First-principles data

(100) Ti$_2$VO$_6$ surface in Pnnm, 9.3 Å film | r2SCAN meta-GGA | ionization energy: 5.22 eV
(001) K$_2$TiBr$_4$I$_2$ surface in C2/m, 12.5 Å film | MS0 | ionization energy: 6.29 eV
(010) Sc$_4$N$_2$Se$_3$ surface in C2/m, 7.3 Å film | DFT-LDA | ionization energy: 5.08 eV
(100) SrScIn surface in P4/nmm, 12.3 Å film | rMS-RPBEl | ionization energy: 3.07 eV
(11$\bar{2}$0) FrZnAs surface in P$\bar{6}$m2, 10.6 Å film | HSE06 hybrid DFT | ionization energy: 3.46 eV
(110) Ga$_2$AsBi surface in I$\bar{4}$2d, 19.1 Å film | HSE06 hybrid DFT | ionization energy: 4.67 eV
LuYO$_4$, (010) film, about 7 Å thick (on the ordered crystal's own axes), with La for the outermost Lu | TM | ionization energy: 3.91 eV
Sn$_3$TeSe$_8$ in R$\bar{3}$m, sheet, 1 layer | r2SCAN meta-GGA | ionization energy: 5.75 eV
(100) CdHg$_4$Se$_4$Te surface in I$\bar{4}$m2, 8.8 Å film | vdW-DF-cx | ionization energy: 5.27 eV
ZnSnAsSb in Cc, (010) surface, 12.9 Å film | HSE06 hybrid DFT | ionization energy: 5.03 eV
(010) Ag$_2$CdSiS$_3$Te surface in Cm, 7.9 Å film | optB88-vdW | ionization energy: 5.78 eV
UV2O6 in P-31m, (11-20) surface, 4.9 Å film | r2SCAN meta-GGA (remark: doubtful) | ionization energy: 4.63 eV
(001) Rb$_2$ZrCl$_2$I$_4$ surface in C2/m, 19.2 Å film | r²SCAN+rVV10 | ionization energy: 5.77 eV
Sr$_2$SeBr$_2$, sheet | r²SCAN+D3(BJ) | ionization energy: 7.02 eV
(001) Cd$_2$CuP$_2$O$_8$ surface in P$\bar{1}$, 6.5 Å film | HSE06 hybrid DFT | ionization energy: 7.98 eV
cadmium germanium nitride, (010) film, about 14 Å thick (on the ordered crystal's own axes), with Zn for the outermost Cd | HISS | ionization energy: 7.31 eV